Calculated properties

| compound | space group | case | theory | remark | result |
|---|---|---|---|---|---|
| amorphous InGaZnO4 of low density (5.24 g/cm³) | - | O atom (bonded to 3 In and 1 Ga; 3.10 Å from the defect) at an O vacancy holding one H (charge +1; as H on metal; the missing O was bonded to 1 In, 1 Ga and 1 Zn; nearest metals Zn at 1.9 Å, In at 2.2 Å, Zn at 2.7 Å, Ga at 2.9 Å and In at 3.2 Å) | LAK on r²SCAN geometries | such values missed their lab check; a learned potential made the glass | nuclear quadrupole coupling constant C_Q of ¹⁷O -3.40 MHz |
| the reaction Ir(EtCp)(chd)(g) + 9/2 H2(g) → Ir(s) + 13/2 C2H4(g) | - | chd: 1,3-cyclohexadiene | CCSD(T) with measured sublimation enthalpies | - | heat of reaction at 298 K (ΔH) 1.61 eV |
| L12 Al₃Sc | - | single-crystalline, (001) top surface, in-plane current with I ⟂ [100], specularity parameter p = 0 at all surfaces | r²SCAN + a Boltzmann size-effect model | not checked against measurements; its bulk resistivity comes from a calculation that missed its lab check | 295 K resistivity of a square nanowire, 5 nm × 5 nm cross-section 38.4 μΩ-cm; 295 K resistivity of a square nanowire, 10 nm × 10 nm cross-section 22.0 μΩ-cm; 295 K resistivity of a square nanowire, 20 nm × 20 nm cross-section 13.8 μΩ-cm |
| TiN (100), bare | - | reaction HfCp2Cl2 → Hf(C5H5)Cl2* + C5H5* (HfCp2Cl2 = dichlorobis(cyclopentadienyl)hafnium), simulation cell cross-section 1.16 nm² | rev-vdW-DF2//r²SCAN+rVV10 | not checked against measurements | adsorbed-product state energy with respect to the isolated reactants (with annealing of the surface) -1.90 eV |
| gas-phase dissociation InH(OEt) → In(OEt) + H | - | - | CCSD(T)//ωB97X-D3(BJ) | not checked against measurements | 0 K bond dissociation energy 0.82 eV |
| aqueous [Au(NH3)(OH)(H2O)2]²⁺ | - | square planar, singlet | ωB97M-V/SMD//B3LYP-D4 with no outer waters | - | Wiberg bond index (WBI) for Au–N(ammonia) 0.53; WBI(Au–OH) 0.62; lowest Au–O(H2O) WBI 0.28; maximum Au–OH₂ Wiberg bond index 0.30 |
| B-Nb2O5 | C2/c | Al on Nb's site | r²SCAN with HSE06 band edges | a charge may not be stable | zero-phonon transition energy for electron capture by the q = -1 defect 2.89 eV; lattice relaxation energy for electron capture by the -1 charge state 1.10 eV; average vibrational quantum for electron capture by a centre of charge -1 57 meV; lower bound on the HR factor for electron capture at charge -1 19.3; classical barrier for nonradiative electron capture in the -1 charge state 0.72 eV; PL FWHM (300 K, electron capture, initial charge -1) 0.66 eV |
| amorphous SiO2 with 1.4 free OH per nm² | - | etch step (*O)2SiF2 + HF(g) → (*O)SiF3 + *OH (HF breaking the Si-O back bond, with a neighbouring group of the surface as the proton's relay; once the site has reacted with 1 HF), at the Si that starts bonded to F at 1.58, F at 1.58, O at 1.59 and O at 1.60 Å, whose 1.60 Å bond breaks, 1.45 nm² cell | HSE06-D3(BJ)//r²SCAN+rVV10 with a CCSD(T) cluster correction | r2SCAN+rVV10 missed its lab check on barriers; one patch of a glass that a learned potential made; one site of one small amorphous model; other bonds change too; the surface is metastable, as it has a lower form | activation energy from the adsorbed state 1.54 eV; relative TS energy (separated reactants = 0) 1.16 eV; overall reaction barrier, taken as the greatest climb from any state to one after it 1.54 eV |
| YNi₄Si | No. 65 | a < b setting | hybrid DFT (HSE06) | not checked against measurements; this method has a lower state, which isn't used | (ρ₀λ)_a, constant mean free path 17.3 ×10⁻¹⁶ Ω m²; ρ₀λ product along b (constant mean free path approximation) 9.76 ×10⁻¹⁶ Ω m²; ρλ along the c axis at constant λ 10.9 ×10⁻¹⁶ Ω m²; ρλ averaged over directions at constant λ 11.9 ×10⁻¹⁶ Ω m² |
| amorphous Ta2O5 with 4.7 OH per nm² | - | reaction [C6H5N]H* + HfCl4 → [C6H5N]HfCl3* + HCl at a full inhibitor layer of aniline (bound by aniline + OH* → C6H6N* + H2O; 3.9 per nm²), 1.27 nm² cell | r²SCAN+rVV10 | one patch of a glass that a learned potential made; the slab has a lower form | Bader charge on the reacting N atom in the transition state -1.45 e; Bader charge on the reacting H atom in the transition state 0.39 e; Bader charge on the reacting Hf atom in the transition state 2.40 e; Bader charge on the reacting Cl atom in the transition state -0.38 e |
| AlMe2(OiPr) adsorbed on amorphous Al2O3 with 7.2 OH per nm² | - | undissociated, 0.90 molecules/nm² | r²SCAN+rVV10 | one small patch, and a learned potential made the glass; the surface is metastable, as it has a lower form; a bond of the surface opens | shortest bond length between an Al atom of the adsorbate and an O atom of the surface 1.90 Å; shortest bond length between an O atom of the adsorbate and an Al atom of the surface 1.88 Å; largest change in Al–O bond distance upon adsorption 0.188 Å; largest change in C–O bond distance upon adsorption 0.042 Å; largest change in Al–C bond distance upon adsorption 0.027 Å |
| initially bare bixbyite Y2O3(111), after replacing 3.1 O per nm² by 2 Cl each | - | 1.94 nm² cell | HSE06//r²SCAN+rVV10 | a rebuilt layer, which a real surface needn't reach | ΔE_vac vs. the unmodified surface (referenced to the potential deep in the slab) 1.52 eV |
| gaseous MeCpH | - | name: 1-methylcyclopentadiene | ωB97M-V//ωB97X-D3(BJ) | - | vertical ionization energy 8.07 eV; adiabatic IE 7.84 eV |
| amorphous In-Ga oxide (In:Ga = 1:5) | - | O vacancy (charge +1; the missing O was bonded to 4 Ga; nearest metals Ga at 1.9 Å, Ga at 2.2 Å, Ga at 2.3 Å, Ga at 2.4 Å and Ga at 3.5 Å) | DFT (r2SCAN) | not checked against measurements; a learned potential made the glass; it may ionize in a larger cell; this form is never the stable one in HSE06 | standard deviation of the full EPR spectrum due to In, Ga and H hyperfine splittings 80.0 mT; second-moment width √M2 of the full In, Ga and H ESR hyperfine envelope omitting the nucleus with the largest share of M2 26.0 mT; effective fraction of the ~180-atom cell over which the spin is delocalised (participation ratio) 0.043 |
| a regular Al-O bond near the interface of amorphous Al2O3 on amorphous InGaZnO4 | - | 0.1 Å into the amorphous InGaZnO4 from interface 1, total charge 0, reaction: Al-O + H2 → Al-H + H-O | DFT (r2SCAN) | one path at one site in one model; the bonds that change differ from those named; a doubtful saddle; no saddle lies above both ends; only H's modes are counted; not checked against measurements | ΔE_ZPE‡ (forward, H) 0.117 eV; zero-point energy correction to the forward activation energy, with deuterium 0.083 eV; ZPE correction to the reverse activation energy (H) 0.000 eV; zero-point energy correction to the reverse barrier for deuterium 0.000 eV; ΔZPE of reaction for H 0.117 eV; ΔE_ZPE (reaction, D) 0.083 eV |
| a shorted capacitor of tetragonal (P4mm) KNbO3 (001) between Ir-ended IrAl(001) electrodes | - | 17 cation planes thick, ending in KO, CsCl-type IrAl strained to fit the film, abrupt single-domain model | r²SCAN+rVV10 | not checked against measurements; the electrode is strained by up to 6.1% | out-of-plane strain at the film centre with respect to bulk constrained to the same in-plane lattice -0.8 % |